Computed values

the reaction MoCpN(CO)* → MoCpN* + CO* on Mo(110) precovered with 10.7 O per nm², 1.12 nm² cell by rev-vdW-DF2 (remark: the layer has a lower arrangement that the search missed; the barrier may be far too high, as the path may not begin at the reactant's lowest pose; the layer rearranges into a higher form than its reference, and a lower one may exist) -> dTS(Mo-C), breaking bond 3.13 Å, magnitude of the TS imaginary frequency with the slab atoms held fixed 104 cm-1, Bader charge on the adsorbate in the transition state (net) -0.49 e, ZPVE correction to the forward barrier height -0.01 eV